Calculations on cubic CsSnBr3 (Pm-3m) with GGA-PBEsol yield an atomic volume of 38.2 A^3/atom.
With PBE+D3(BJ), we obtain for Ca6SnGeO2 (P4/mmm) an atomic volume of 21.1 A^3/atom.
Calculations on CoAl (Cm) (-2% equibiaxial strain in (010)) with SevenNet-0 (machine-learned potential) (remark: doubtful: it relaxed to a cell whose proportions differ from the given one's by over 8%) yield an atomic volume of 12.0 A^3/atom.
With PET-OMat-S+D3(BJ) (machine-learned potential), we obtain for ZnGeCSe (I212121) (at 20 GPa) an atomic volume of 14.4 A^3/atom.
With MACE-MPA-0+D3(BJ) (machine-learned potential), we obtain for AgLiCl₂ (R3̄m) (uniaxially strained by +0.5% along [0001]) an atomic volume of 18.6 A^3/atom.
With GFN1-xTB (tight binding), we obtain for Ga₅NAs₄ (R3m) an atomic volume of 21.7 A^3/atom.
Calculations on LaYLu₂O₆ (P4/mmm) with GGA-PBEsol yield an atomic volume of 14.5 A^3/atom.
With PBE+D3(BJ), we obtain for HfSeS (P3m1) an atomic volume of 23.2 A^3/atom.